{"formula": "ZrSe3", "case": "2D sheet, biaxially strained in plane by +0.8%", "xc": "optB86b-vdW", "VBM depth below vacuum [eV]": 5.48}